Task: estimate the r2SCAN result for Si$_{2}$As$_{2}$O (Cmc2$_{1}$).
Answer: cell volume per atom 20.4 Å³/atom

Q: What does HSE06 give for a neutral hafnium vacancy (next to 6 Hf, 2 Ir and 6 Zn) in Hf$_{4}$IrZn$_{3}$ (Pmmm) (32-atom cell)?
A: The N(E) within ~0.4 eV of E$_{F}$ is 0.353 states/eV per atom.

Task: estimate the r²SCAN+D3(BJ) result for MgAg$_{2}$SiS$_{4}$(100) (I$\bar{4}$2m) (13.7 Å film).
Answer: specific surface energy 1.00 J/m2

Q: What does SG4 give for Pd$_{4}$Ag$_{3}$(001) (I4/mmm) (14.0 Å film) (remark: doubtful: it includes the strain energy of another functional's geometry)?
A: The specific surface energy is 1.14 J/m2.

Task: estimate the HSE06 result for SrCa$_{5}$Zn$_{6}$ (C2/m).
Answer: N(E) within ~0.4 eV of E$_{F}$ 0.535 states/eV per atom

Task: estimate the r²SCAN+rVV10 result for a neutral N interstitial in Al2NP (Pmn21) (32-atom cell).
Answer: calculated largest eigenvalue gap in the neighborhood of the Fermi level 0.605 eV and calculated HOMO-LUMO energy gap ΔE$_{HL}$ 0.000 eV

Task: estimate the HSE06 result for ZrCoPt$_{2}$(100) (I4/mmm) (3.9 Å film).
Answer: net magnetization 0.34 Bohr magnetons per atom

Q: What does MGGAC give for GaBiTe2 (R-3m)?
A: The calculated largest eigenvalue gap in the neighborhood of the Fermi level is 0.531 eV and the calculated HOMO-LUMO energy gap ΔE$_{HL}$ is 0.531 eV.